DFT results

Task: estimate the r²SCAN+U result for Ba<sub>7</sub>Fe<sub>8</sub>PdAs<sub>16</sub>O<sub>44</sub> (space group Pm).
Answer: shear modulus G 33 GPa and tensile modulus 84 GPa

Q: What does r²SCAN give for CoPd (space group R-3m)?
A: The shear modulus G is 79 GPa and the tensile modulus is 205 GPa.

Q: What does r²SCAN give for Pr<sub>4</sub>MgNi (space group F-43m)?
A: The shear modulus G is 18 GPa and the tensile modulus is 48 GPa.

Task: estimate the r²SCAN result for VCoB<sub>3</sub> (space group Cmcm).
Answer: shear modulus G 224 GPa and tensile modulus 540 GPa

Task: estimate the r²SCAN+rVV10 result for Cu<sub>2</sub>Si<sub>2</sub>S<sub>5</sub> (space group Cmc2<sub>1</sub>).
Answer: shear modulus G 33 GPa and tensile modulus 84 GPa

Task: estimate the r²SCAN+rVV10 result for Sc<sub>3</sub>Nb<sub>3</sub>Os<sub>8</sub>Sn<sub>2</sub> (space group Pm-3m).
Answer: shear modulus G 128 GPa and tensile modulus 327 GPa

Task: estimate the r²SCAN+rVV10 result for ZnBe4Se5 (space group Cmc21).
Answer: shear modulus G 49 GPa and tensile modulus 122 GPa

Q: What does r²SCAN give for NiCu<sub>7</sub> (space group Fm-3m)?
A: The shear modulus G is 63 GPa and the tensile modulus is 168 GPa.

Task: estimate the r²SCAN+D4 result for ScTe3 (space group P21/m).
Answer: shear modulus G 14 GPa and tensile modulus 36 GPa

Task: estimate the r²SCAN result for TlRh<sub>3</sub>O<sub>6</sub> (space group Cmcm).
Answer: shear modulus G 25 GPa and tensile modulus 65 GPa

Task: estimate the r²SCAN result for Zr<sub>3</sub>Ti<sub>6</sub>SbO<sub>20</sub> (space group P1).
Answer: shear modulus G 75 GPa and tensile modulus 196 GPa

Task: estimate the r²SCAN result for Bi<sub>9</sub>AuNb<sub>4</sub>W<sub>4</sub>O<sub>36</sub> (space group Pm).
Answer: shear modulus G 44 GPa and tensile modulus 110 GPa

Task: estimate the r²SCAN result for Mn<sub>10</sub>AlSi<sub>9</sub>N<sub>20</sub> (space group P1).
Answer: shear modulus G 96 GPa and tensile modulus 247 GPa

Q: What does r²SCAN give for TiNb<sub>4</sub>S<sub>4</sub> (space group P-1)?
A: The shear modulus G is 74 GPa and the tensile modulus is 187 GPa.

Q: What does r²SCAN give for KZr<sub>5</sub>Se<sub>6</sub> (space group P-6m2)?
A: The shear modulus G is 56 GPa and the tensile modulus is 140 GPa.

Task: estimate the r²SCAN+rVV10 result for Li<sub>2</sub>TlZn<sub>4</sub>AlS<sub>8</sub> (space group P-42m).
Answer: shear modulus G 26 GPa and tensile modulus 69 GPa

Task: estimate the r²SCAN result for MgRuSi (space group P4/nmm).
Answer: shear modulus G 56 GPa and tensile modulus 143 GPa

Task: estimate the r²SCAN result for CaTi<sub>6</sub>VN<sub>8</sub> (space group Fm-3m).
Answer: shear modulus G 189 GPa and tensile modulus 459 GPa

Q: What does r²SCAN give for CaYGaGeO<sub>6</sub> (space group Pm)?
A: The shear modulus G is 100 GPa and the tensile modulus is 256 GPa.

Q: What does r²SCAN give for Cs<sub>4</sub>Tl<sub>2</sub>PbHg<sub>8</sub>CdS<sub>16</sub> (space group F222)?
A: The shear modulus G is 9 GPa and the tensile modulus is 22 GPa.

Task: estimate the r²SCAN+rVV10 result for CaAl<sub>2</sub>Te<sub>4</sub> (space group R-3m).
Answer: shear modulus G 16 GPa and tensile modulus 39 GPa

Q: What does r²SCAN give for TiO2 (space group C2/m)?
A: The shear modulus G is 63 GPa and the tensile modulus is 171 GPa.
In the lab, TiO2 (tetragonal) shows a shear modulus of 113 GPa (293 K, polycrystal average from single-crystal data) and a Young's modulus of 283 GPa.

Q: What does r²SCAN give for K<sub>2</sub>W<sub>7</sub>N<sub>12</sub> (space group P-31m)?
A: The shear modulus G is 98 GPa and the tensile modulus is 248 GPa.

Task: estimate the r²SCAN+U result for Zn5Ni24FeO30 (space group C2/m).
Answer: shear modulus G 99 GPa and tensile modulus 256 GPa